H interstitial in 2:1:1 (In:Ga:Zn) amorphous In-Ga-Zn oxide, E_F at CBM, ½H2 as reference state, 171-atom structure no. 1
functional: HISS
remark: a learned potential made the glass; not checked against measurements
formation energy at the most stable site in charge state +1: -0.80 eV
formation energy E_f at the most favorable site for charge -1, with the -1 state restricted to the hydride: 0.19 eV